Calculated properties

crystal, system, method, remark, quadrupole coupling C_Q of ¹⁷O [MHz]
melt-quenched amorphous InGaZnO4 (quench rate 3 K/ps), "O atom (bonded to 2 In, 1 Ga and 1 Zn; 2.72 Å from the defect) at an O vacancy (charge +2; the missing O was bonded to 1 In, 2 Ga and 1 Zn; nearest metals In at 2.2 Å, Zn at 2.4 Å, Ga at 2.5 Å, Ga at 2.8 Å and In at 3.1 Å)", HSE06 on r2SCAN geometries, such values missed their lab check; a learned potential made the glass, -4.03